DFT results

GW (G0W0@HSE06) predicts that Be4SeO7 (No. 216) has a calculated E_g of 3.34 eV.

DFT-r2SCAN gives PdCuAs (No. 216) a density of states within about 0.2 eV of the Fermi energy of 0.490 states/eV per atom and a mean magnitude of the group velocity on the Fermi surface of 8.050 10⁵ m/s.

DFT (LDA) predicts that Ge2BiInTe5 (No. 8) (remark: doubtful: the gap is so narrow that the bands may be inverted) has a directional harmonic mean hole mass ⟨1/m_h*⟩⁻¹ of 0.194 m₀.

WC predicts that GaCdSc2 (No. 225) has a density of states within about 0.2 eV of the Fermi energy of 0.814 states/eV per atom and a mean magnitude of the group velocity on the Fermi surface of 2.670 10⁵ m/s.

PBE0-1/3 predicts that ordered Hg0.5Cd0.5Se (No. 8) (at p = 4 GPa) has a calculated E_g of 1.82 eV.

DFT-r2SCAN predicts that V2GeSn (Pmm2) has a density of states within about 0.2 eV of the Fermi energy of 0.767 states/eV per atom.

r2SCAN+SOC gives Au3BaSi (No. 107) a calculated E_g of 0.00 eV.

SevenNet-l3i5 (machine-learned potential) predicts that GaCu2Ti (No. 194) has a bulk modulus B_0 of 128 GPa.

DFT-PBEsol gives ordered Cd0.625Hg0.125Zn0.25Te (No. 156) an average volume per atom of 32.6 Å³/atom.

MACE-MPA-0 (machine-learned potential) predicts that palmierite (PbK2S2O8) has a formation energy of -1.86 eV/atom.

DFT-PBEsol predicts that RhScH6 (No. 166) has a bulk modulus B_0 of 94 GPa.

OFR2 gives Sn2Si2Ge3C (No. 35) a formation energy of 0.30 eV/atom.

DFT-PBEsol gives PdBaF6 (No. 225) a lowest optical-branch frequency at the BZ center (negative for an imaginary mode) of -35.02 cm-1, an average high-frequency dielectric constant of 2.355, a directionally averaged long-wavelength refractive index of 1.535 and a birefringence Δn (n_e − n_o) of 0.000.

DFT-HSE06 gives CuIr5 (No. 123) a density of states within about 0.2 eV of the Fermi energy of 0.686 states/eV per atom.

DFT-r2SCAN gives ordered MgSe0.5Te0.5 (No. 156) an average volume per atom of 29.8 Å³/atom.

DFT (LDA) predicts that AlAuAgAsS4 (No. 1) (remark: doubtful: it includes the strain energy of another functional's geometry) has a ΔH_mix relative to Ag2AlAsS4 (P1) and Au2AlAsS4 (P1) of -11.63 meV atom⁻¹.

r2SCAN+rVV10 predicts that Sn3TiS2Se3 (P3m1) has a formation energy of -0.53 eV/atom.

DFT-PBEsol predicts that Al3P2As (No. 12) has a bulk modulus B_0 of 74 GPa.

MACE-MPA-0+D3(BJ) (machine-learned potential) predicts that TlKO (No. 166) has a formation energy of -0.92 eV/atom.

optB88-vdW predicts that Cs2AsOF5 (I4mm) (remark: doubtful: it includes the strain energy of another functional's geometry) has a formation energy of -2.50 eV/atom.

CAM-B3LYP+SOC predicts that In2Ti2O7 (C2/m) (-3% biaxial strain in the (001) plane, other dimensions held) has a calculated E_g of 8.24 eV.

DFT-r2SCAN gives LaPtCu4 (P-6m2) (on the lattice of SrPtCu4) a ρλ along the c-axis of 9.882 10⁻¹⁶ Ω m².

DFT-PBEsol predicts that Cu3Ir4 (No. 146) has a bulk modulus B_0 of 279 GPa.

vdW-DF3-opt2 predicts that ordered Cs2Te0.5Se0.5 (No. 123) has a formation energy of -1.12 eV/atom.